{"compound": "RuWO4", "space_group": "I41md", "method": "SG4", "remark": "doubtful: the cell and its end members may not have kept one structure", "energy of mixing ΔE_mix (reference states: RuO2 and WO2, both in space group P42/mnm) [meV per atom]": -130.1}